Simulation summary

cubic LiCdBi (No. 216) | PBEsol, quasi-harmonic to first order | mean linear thermal expansion at 300 K by PBEsol: 17.2 10⁻⁶/K | mean linear thermal expansion from 300 to 1000 K by PBEsol: 18.0 10⁻⁶/K | mean Grüneisen parameter at 300 K by PBEsol: 1.24
hexagonal LiAuGa (No. 194) | PBEsol, quasi-harmonic to first order | mean linear thermal expansion at 300 K by PBEsol: 20.8 10⁻⁶/K | mean Grüneisen parameter at 300 K by PBEsol: 1.92 | thermal pressure coefficient at 300 K by PBEsol: 4.72 MPa/K
YAlSi (P-6m2) | PBEsol, quasi-harmonic to first order | mean linear thermal expansion at 300 K by PBEsol: 11.3 10⁻⁶/K | mean linear thermal expansion from 300 to 1000 K by PBEsol: 12.3 10⁻⁶/K | mean Grüneisen parameter at 300 K by PBEsol: 1.51
Ho2InGe2 (P4/mbm) | PBEsol, quasi-harmonic to first order | mean linear thermal expansion at 300 K by PBEsol: 15.1 10⁻⁶/K | mean linear thermal expansion from 300 to 1000 K by PBEsol: 15.5 10⁻⁶/K | mean Grüneisen parameter at 300 K by PBEsol: 1.82 | thermal pressure coefficient at 300 K by PBEsol: 3.39 MPa/K
trigonal Ti2CH (No. 156) | PBEsol, quasi-harmonic to first order | mean linear thermal expansion at 300 K by PBEsol: 5.4 10⁻⁶/K | mean linear thermal expansion from 300 to 1000 K by PBEsol: 7.9 10⁻⁶/K | mean Grüneisen parameter at 300 K by PBEsol: 1.05
tetragonal Sm2ThAlC (No. 131) | PBEsol, quasi-harmonic to first order | mean linear thermal expansion at 300 K by PBEsol: 4.6 10⁻⁶/K | mean linear thermal expansion from 300 to 1000 K by PBEsol: 5.0 10⁻⁶/K | mean Grüneisen parameter at 300 K by PBEsol: 0.69 | thermal pressure coefficient at 300 K by PBEsol: 1.11 MPa/K
rhombohedral Al4ZrN5 (No. 160) | PBEsol, quasi-harmonic to first order | mean linear thermal expansion at 300 K by PBEsol: 4.9 10⁻⁶/K | mean linear thermal expansion from 300 to 1000 K by PBEsol: 6.6 10⁻⁶/K | mean Grüneisen parameter at 300 K by PBEsol: 1.19 | thermal pressure coefficient at 300 K by PBEsol: 2.93 MPa/K
tetragonal TbTl (No. 123) | PBEsol, quasi-harmonic to first order | mean linear thermal expansion at 300 K by PBEsol: 16.7 10⁻⁶/K | mean linear thermal expansion from 300 to 1000 K by PBEsol: 16.9 10⁻⁶/K | mean Grüneisen parameter at 300 K by PBEsol: 1.91 | thermal pressure coefficient at 300 K by PBEsol: 3.06 MPa/K
ScB2C2 (Pbcn) | PBEsol, quasi-harmonic to first order | mean linear thermal expansion at 300 K by PBEsol: 4.6 10⁻⁶/K | mean linear thermal expansion from 300 to 1000 K by PBEsol: 6.4 10⁻⁶/K | mean Grüneisen parameter at 300 K by PBEsol: 1.06 | thermal pressure coefficient at 300 K by PBEsol: 2.41 MPa/K
rhombohedral VAl3B4 (No. 166) | PBEsol, quasi-harmonic to first order | mean linear thermal expansion at 300 K by PBEsol: 11.7 10⁻⁶/K | mean linear thermal expansion from 300 to 1000 K by PBEsol: 14.0 10⁻⁶/K | mean Grüneisen parameter at 300 K by PBEsol: 1.83
hexagonal SrCaHg6 (No. 187) | PBEsol, quasi-harmonic to first order | mean linear thermal expansion at 300 K by PBEsol: 30.5 10⁻⁶/K | mean Grüneisen parameter at 300 K by PBEsol: 2.36 | thermal pressure coefficient at 300 K by PBEsol: 3.95 MPa/K
hexagonal NaMgGa4 (No. 187) | PBEsol, quasi-harmonic to first order | mean linear thermal expansion at 300 K by PBEsol: 28.5 10⁻⁶/K | mean Grüneisen parameter at 300 K by PBEsol: 1.80 | thermal pressure coefficient at 300 K by PBEsol: 3.77 MPa/K